First-principles data

1. ordered Ni₅Si₀.₅Ge₀.₅ (space group #2): HSE06 (remark: doubtful) energy of mixing from Ni5Si and Ni5Ge in the C2/m structure 0.012 meV/atom